DFT results

| crystal | system | method | remark | area-normalised count of contacts from film zirconium to electrode aluminum [per nm²] | shortest Zr(film)–Al(electrode) distance [angstrom] | mean contact distance between the film's zirconium and the electrode's aluminum atoms [angstrom] |
|---|---|---|---|---|---|---|
| a shorted capacitor of polar (Pca21) Hf0.5Zr0.5O2 (001) between Mo(110) electrodes | 8 cation planes thick, ordered alloy, bcc Mo strained to fit the film, abrupt single-domain model, polarization counted from cubic fluorite, with Al in place of the metal of the electrode's first plane at its top interface, polarized toward the top interface, at the interface that the polarization points toward | r²SCAN+rVV10 | not checked against measurements | 11.4 | 2.86 | 3.18 |